## indium zinc oxide (amorphous, 1 In per 3 Zn), O atom (bonded to 1 In and 3 Zn; 1.96 Å from the defect) at two interstitial H from a split H2 (charge 0; as one H on metal and a hydroxyl; the metals nearest to either H are Zn at 1.6 Å, Zn at 1.7 Å, Zn at 2.5 Å, Zn at 2.5 Å and In at 2.7 Å)
r²SCAN results
remark: not checked against measurements; a learned potential made the glass; includes a lasting rearrangement of the glass; with the core hole its sign may differ
initial-state O 1s binding energy relative to the average for oxygen in the defect-free film: 0.21 eV
initial-state ΔBE(O 1s) vs. the same atom without the defect: 0.53 eV